1. Co$_5$Cu in P-6m2: MEAM (force field) polycrystalline shear modulus in the Voigt-Reuss-Hill approximation 79.78 GPa, Hill Young's modulus E$_H$ 210.5 GPa, elastic constant C$_{11}$ 317.2 GPa, elastic constant C$_{12}$ 141.6 GPa, elastic constant C$_{13}$ 130.8 GPa, elastic constant C$_{33}$ 308.9 GPa
2. Tl3BrI2 in P4/mmm: DFT (PBEsol) polycrystalline shear modulus in the Voigt-Reuss-Hill approximation 9.96 GPa, Hill Young's modulus E$_H$ 26.28 GPa, elastic constant C$_{11}$ 41.77 GPa, elastic constant C$_{12}$ 15.64 GPa, elastic constant C$_{13}$ 15.55 GPa
3. copper gallium oxide (CuGaO$_2$) in P3m1: MACE-MPA-0 (machine-learned potential) polycrystalline shear modulus in the Voigt-Reuss-Hill approximation 15.87 GPa, Hill Young's modulus E$_H$ 41.96 GPa, elastic constant C$_{11}$ 100.8 GPa, elastic constant C$_{12}$ 56.01 GPa, elastic constant C$_{13}$ 15.17 GPa, elastic constant C$_{33}$ 39.28 GPa
4. aluminum (Al), R-3m starting geometry: EAM (force field) polycrystalline shear modulus in the Voigt-Reuss-Hill approximation 25.65 GPa, Hill Young's modulus E$_H$ 69.05 GPa, E − E$_{hcp}$ -1.16 meV/atom; vs experiment: shear modulus 27 GPa (99.5% pure), Young's modulus 69 GPa (293 K)
5. Al$_2$SiO$_5$ in C2/c: rigid-ion Morse (force field) polycrystalline shear modulus in the Voigt-Reuss-Hill approximation 115.3 GPa, Hill Young's modulus E$_H$ 302.9 GPa, ΔE (vs. P-1 phase) 89.23 meV/atom; vs experiment: Al2SiO5 (sillimanite, Pnma): shear modulus 91.5 GPa (single crystal, 298 K, isotropic aggregate value), Young's modulus 236 GPa (single crystal, isotropic average)
6. ordered Hg$_{0.25}$Zn$_{0.75}$S in P3m1: Stillinger-Weber (force field) polycrystalline shear modulus in the Voigt-Reuss-Hill approximation 25.24 GPa, Hill Young's modulus E$_H$ 68.72 GPa, elastic constant C$_{11}$ 119.3 GPa, elastic constant C$_{12}$ 63.65 GPa, elastic constant C$_{13}$ 63.62 GPa, elastic constant C$_{33}$ 123.9 GPa
7. ordered Si$_{0.5}$Ge$_{0.5}$ in I2$_1$2$_1$2$_1$: PET-OMat-S (machine-learned potential) polycrystalline shear modulus in the Voigt-Reuss-Hill approximation 52.39 GPa, Hill Young's modulus E$_H$ 126.4 GPa, isotropic Poisson ratio (VRH) 0.207, empirical Vickers hardness estimate 7.911 GPa, isotropic aggregate V$_P$ 6.098 km s⁻¹, isotropic aggregate V$_S$ 3.708 km s⁻¹
8. NbTaC in R3m: SevenNet-0 (machine-learned potential) polycrystalline shear modulus in the Voigt-Reuss-Hill approximation 66.48 GPa, Hill Young's modulus E$_H$ 182.3 GPa, elastic constant C$_{11}$ 332.3 GPa, elastic constant C$_{12}$ 173.2 GPa, elastic constant C$_{13}$ 188.0 GPa, elastic constant C$_{33}$ 357.2 GPa